Computed values

At the SevenNet-l3i5 (machine-learned potential) level, Ti$_2$GaN (titanium gallium nitride) [No. 160] shows a heat of formation of -1.22 eV atom⁻¹.

At the r2SCAN level, TiMoN$_2$ (titanium molybdenum nitride) [No. 58] shows a heat of formation of -1.12 eV atom⁻¹.